Calculated properties

* ordered Ba$_{0.75}$Sr$_{0.25}$ [P$\bar{6}$m2], substitutional Cs on the Ba site (next to 12 Ba), 1 out of 27: HSE density of states N(E) averaged over approximately E$_F$ ± 0.4 eV 1.481 states/eV per atom
* CaTi$_2$In$_4$ [I4/mmm]: WC density of states N(E) averaged over approximately E$_F$ ± 0.4 eV 0.868 states/eV per atom
* MnRuRhSi [F$\bar{4}$3m]: v2-sregTM density of states N(E) averaged over approximately E$_F$ ± 0.4 eV 0.497 states/eV per atom, spin polarization near E$_F$ 93.87 %, max. atomic spin moment m$_s$ 3.326 μ_B
* MgRuPb$_2$O$_6$ [C2/m]: r2SCAN+rVV10 density of states N(E) averaged over approximately E$_F$ ± 0.4 eV 0.229 states/eV per atom, spin polarization near E$_F$ 69.05 %, max. atomic spin moment m$_s$ 1.328 μ_B
* Mg2FeGa3 [P63/mmc], neutral H interstitial, 36-atom cell: r2SCAN+rVV10 density of states N(E) averaged over approximately E$_F$ ± 0.4 eV 0.349 states/eV per atom, spin polarization near E$_F$ -32.53 %, total spin magnetic moment of the cell 11.02 μ_B, max. atomic spin moment m$_s$ 2.299 μ_B
* MgRh$_4$Zn$_2$Ge [P4/mmm], neutral Ge vacancy, supercell size: 32 atoms: r2SCAN+D3(BJ) density of states N(E) averaged over approximately E$_F$ ± 0.4 eV 0.458 states/eV per atom
* Ti$_2$Pt$_3$Pd$_3$ [P6$_3$/mmc], neutral Ti antisite on the Pd site, supercell size: 48 atoms: GGA-PBEsol density of states N(E) averaged over approximately E$_F$ ± 0.4 eV 0.489 states/eV per atom
* Fe$_5$Co$_2$Pd$_2$Ni [P4/mmm]: r2SCAN+SOC density of states N(E) averaged over approximately E$_F$ ± 0.4 eV 0.662 states/eV per atom, max. atomic spin moment m$_s$ 3.166 μ_B, largest orbital moment magnitude on any atom 0.063 μ_B
* VMo$_8$ [I4/mmm], neutral vanadium antisite on the Mo site (next to 8 Mo), supercell size: 27 atoms: r²SCAN density of states N(E) averaged over approximately E$_F$ ± 0.4 eV 0.568 states/eV per atom
* SnSb$_3$ [Pmm2]: GGA-PBEsol (remark: doubtful: it relaxed to a cell whose proportions differ from the given one's by over 8%) density of states N(E) averaged over approximately E$_F$ ± 0.4 eV 0.489 states/eV per atom
* NiIn$_5$ [I4/mcm]: GGA-PBEsol density of states N(E) averaged over approximately E$_F$ ± 0.4 eV 0.342 states/eV per atom
* Ti2FeCoSb2 [P-4m2], neutral Fe vacancy, 24-atom cell: GGA-PBEsol density of states N(E) averaged over approximately E$_F$ ± 0.4 eV 0.856 states/eV per atom, spin polarization near E$_F$ -15.59 %, total spin magnetic moment of the cell 1.573 μ_B, max. atomic spin moment m$_s$ 0.823 μ_B
* Hf$_4$Zr$_3$C$_7$ [R3m]: r2SCAN+SOC density of states N(E) averaged over approximately E$_F$ ± 0.4 eV 0.130 states/eV per atom
* Hf4AuC2S [P-6m2], B substituting for C, 1 in 8: r²SCAN density of states N(E) averaged over approximately E$_F$ ± 0.4 eV 0.418 states/eV per atom
* Sc$_3$PdCu$_8$ [P3m1], neutral Pd antisite on the Cu site (site 1 of 4), supercell size: 36 atoms: optPBE-vdW density of states N(E) averaged over approximately E$_F$ ± 0.4 eV 0.628 states/eV per atom
* CoPdSi$_4$ [R$\bar{3}$m], neutral Pd vacancy, supercell size: 24 atoms: r²SCAN density of states N(E) averaged over approximately E$_F$ ± 0.4 eV 0.256 states/eV per atom